DFT results

Q: What does r²SCAN+rVV10 give for a vertical AlOCl/PdSe₂ heterostructure of monolayers?
A: The binding energy is 10.6 meV/Å², the spacing is 3.34 Å and the interface dipole is -0.119 eV.

Task: estimate the r²SCAN+rVV10 result for a vertical MoSeTe/PdS₂ heterostructure of monolayers.
Answer: binding energy 16.9 meV/Å², spacing 3.49 Å and interface dipole -0.0682 eV

Q: What does r²SCAN+rVV10 give for Fm-3m NbN(100) on P6/mmm CoSn(10-10)?
A: The work of separation is 2.06 J/m², the shortest distance across is 1.88 Å and the contact potential is -1.26 eV.

Task: estimate the r²SCAN+rVV10 with HSE06 band edges result for R-3m KPrS2(10-14) on Fd-3m Si(110), fit 2 (remark: 4f levels left out).
Answer: valence offset (film less substrate) -1.89 eV and conduction offset (film less substrate) 0.0696 eV